Computed values

Ag4Mg5Al (P4/mmm) by MACE-MPA-0 (machine-learned potential) (remark: without LO-TO splitting) => highest zone-center phonon 241 cm⁻¹
BaRh3Cu2 (P6/mmm) by PBEsol (remark: without LO-TO splitting) => highest zone-center phonon 276 cm⁻¹
C18H10Cl2N2O4 (P21/c) by rVV10 (remark: without LO-TO splitting) => highest zone-center phonon 3145 cm⁻¹
RbGeBi (P63mc) by SevenNet-0 (machine-learned potential) (remark: without LO-TO splitting) => highest zone-center phonon 136 cm⁻¹
MgHfYAg (P4mm) by PET-MAD-S 1.6 (machine-learned potential) (remark: without LO-TO splitting) => highest zone-center phonon 210 cm⁻¹
TaWIrNi5 (Amm2) by PBEsol (remark: without LO-TO splitting) => highest zone-center phonon 273 cm⁻¹
Y3PdCd2 (P4/mmm) by PET-OMat-S (machine-learned potential) (remark: without LO-TO splitting) => highest zone-center phonon 163 cm⁻¹
Al3W3Mo2 (Cmm2) by MACE-MPA-0 (machine-learned potential) (remark: without LO-TO splitting) => highest zone-center phonon 333 cm⁻¹
Zn2CdSe3 (Cmc21) by SevenNet-0+D3(BJ) (machine-learned potential) (remark: without LO-TO splitting) => highest zone-center phonon 208 cm⁻¹
C2H9N11O8 (C2/c), under 1 GPa by rVV10 (remark: without LO-TO splitting) => highest zone-center phonon 3491 cm⁻¹
Ag3C (P6322) by PET-OMat-S (machine-learned potential) (remark: without LO-TO splitting) => highest zone-center phonon 467 cm⁻¹
PtNi2Ge4 (R-3m) by HSE06 (remark: without LO-TO splitting) => highest zone-center phonon 265 cm⁻¹